Computed values

compound & space group & case & method & remark & result \\
\hline
the reaction Ru(CH2CHCHCH2)(PhEt)* + O* → Ru(CH2CHCHCH)(PhEt)* + OH* on Ru(0001) & - & PhEt: ethylbenzene & harmonic transition-state theory on rev-vdW-DF2 & this method missed its lab check on barriers; a bond is so stretched that an adsorbate may be little more than its pieces; the barrier may be far too high, as the path may not begin at the reactant's lowest pose & log10(k$_{f}$/s⁻¹) at 200 °C, per site at unit coverages -3.7; log10(k$_{f}$/s⁻¹) at 300 °C, per site at unit coverages -1.0; log10(k$_{f}$/s⁻¹) at 400 °C, per site at unit coverages 1.0 \\
baddeleyite-type HfO$_{2}$ & - & complex of a substitutional Ba impurity at the Hf site and interstitial H, in the q = -1 charge state & r2SCAN & - & Bader partial charge q on one hafnium atom lying 2.9 Å from the defect center 2.64 e; Bader partial charge q on one oxygen atom lying 3.1 Å from the defect center -1.28 e; Bader partial charge q on one hafnium atom lying 3.2 Å from the defect center 2.63 e; Bader partial charge q on one oxygen atom lying 3.3 Å from the defect center -1.36 e; Bader partial charge q on one oxygen atom lying 3.5 Å from the defect center -1.33 e; Bader partial charge q on one oxygen atom lying 3.7 Å from the defect center -1.35 e \\
bond-breaking step that turns adsorbed HfH(NH)Cl into adsorbed Hf(NH)Cl plus hydrogen adatom on Hf/N-terminated HfN(100) & - & - & harmonic transition-state theory on rev-vdW-DF2 & this method missed its lab check on barriers & log₁₀ of the forward rate constant k$_{f}$ (s⁻¹) at 200 °C 4.0; log₁₀ of the forward rate constant k$_{f}$ (s⁻¹) at 300 °C 5.7; log₁₀ of the forward rate constant k$_{f}$ (s⁻¹) at 400 °C 6.8; lg(k$_{rev}$/s⁻¹) at 300 °C, site-normalised, unit coverages 9.2 \\
Mg/Sn co-substituted GaN in the layered hexagonal phase, kept flat, with cation-site fractions of 25% and 25%, respectively & - & cell and ions relaxed to zero stress, single Ga$_{24}$Mg$_{12}$Sn$_{12}$N$_{48}$ SQS cell & r2SCAN+rVV10 & not checked against measurements & relative energy with respect to the wurtzite phase 281.0 meV per formula unit \\
an adatom of F on free-standing monolayer WS2 (2H) under 4% biaxial tension & - & - & HSE06 & such sites, shapes and spins missed their lab check & height of the F atom above the outermost atomic plane (q = 0) 1.66 Å; atomic charge of F by Bader partitioning, total charge 0 -0.55 e; total spin moment, charge state -1 0.0 μ_B; d$_{NN}$(F–S), q = -1 2.47 Å; height of the F atom above the outermost atomic plane (q = -1) 1.62 Å; atomic charge of F by Bader partitioning, total charge -1 -0.77 e \\
cubic ZrN & Fm-3m, #225 & constant hydrostatic P = 8 GPa, tension ∥ [100], other σ$_{ij}$ relaxed, σ and ε referenced to the state under P alone & RPBE & not checked against measurements; in r2SCAN an instability sets in before the peak & tensile σ$_{ideal}$ (first true-stress peak) 31.6 GPa; engineering strain corresponding to the ideal tensile strength 12.5 % \\
m-ZrO$_{2}$ & - & substitutional vanadium impurity at the Zr site, μ$_{tot}$(q = 0) = 1 μB, μ$_{tot}$(q = -1) = 2 μB & HSE06 & the carrier changes its orbital on the way; such barriers missed their lab check, and real ones can be far lower & Marcus barrier for electron capture in charge state 0 0.44 eV \\
the reaction Si2H6* → SiH3SiH2* + H* on Ni/Si-terminated NiSi(111) precovered with 6.9 Cl per nm² & - & 1.16 nm² cell & rev-vdW-DF2 & this method missed its lab check on clean surfaces' barriers; the surface itself rearranges & energy barrier for the surface reaction from the adsorbed initial state 0.22 eV \\
cubic InP & F-43m, #216 & interstitial Li at the P core of the Lomer edge dislocation, Burgers vector 1/2⟨110⟩, line along ⟨110⟩, glide plane (001), core structure: 5/7 ring, one defect per 16.7 Å of line & HSE06 on r2SCAN geometries & the same calculation in r2SCAN missed its lab check in Si; may be much too strong, as the cell's other dislocations add to the shear; only the best place tried, as it's hardly bound or is repelled; includes the potential of a charged line, which depends on the cell; the crystal between the cell's cores is strongly sheared & defect–dislocation binding energy for q = +1, positive for attraction -0.02 eV \\
the transition state of the gas-phase protolysis AlH(CH3)2 + CH3C(O)OH → Al(CH3C(O)O)(CH3)2 + H2 & - & singlet path & ωB97X-D3(BJ) & - & imaginary frequency magnitude 883 1/cm; internuclear distance R(Al–H) of the additional bond between the two reactant fragments 2.18 Å; bond order (Mayer) of the additional Al···H bonding interaction between the reactants 0.15; q$_{Hirshfeld}$ (first reactant fragment) -0.02 e \\
reaction Co(EtCp)2* + H* → Co(EtCp)* + EtCpH* on Co/Si-terminated CoSi2(110) & - & EtCpH: 1-ethylcyclopentadiene & harmonic transition-state theory on optB88-vdW//rev-vdW-DF2 & the same calculation in rev-vdW-DF2 missed its lab check on barriers; DFT didn't follow the whole path & log10(k$_{f}$/s⁻¹) at 200 °C, per site at unit coverages -4.1; log10(k$_{f}$/s⁻¹) at 300 °C, per site at unit coverages -1.1; log10(k$_{f}$/s⁻¹) at 400 °C, per site at unit coverages 0.9; lg(k$_{rev}$/s⁻¹) at 300 °C, site-normalised, unit coverages -14.2 \\
hydroxylated α-Al2O3(0001), with 15.3 bridging OH per nm² & - & reaction O-H* + O-Zn(OH)* → (O)2Zn* + H2O (condensation; following O-H* + ZnMe2 → O-ZnMe* + CH4 and then O-ZnMe* + H2O → O-Zn(OH)* + CH4; the grafted Zn is bonded to one O and two OH of the surface), 1.37 nm² cell & transition-state theory on HSE06-D3(BJ)//r2SCAN+rVV10 & not checked against measurements; the products lie above the transition state & log₁₀[k(100 °C)/s⁻¹] for the barrier-crossing step -2.2; log₁₀[k(200 °C)/s⁻¹] for the barrier-crossing step 0.7; log₁₀[k(300 °C)/s⁻¹] for the barrier-crossing step 2.6; log₁₀[k(400 °C)/s⁻¹] for the barrier-crossing step 3.9 \\